DFT results

HfAl3 in Pm-3m, No. 221, keeping the HfRh3 lattice | DFT-r2SCAN | mean nearest-neighbour distance 2.767 Å | mean Al-site bond distance (CN = 12) 2.767 Å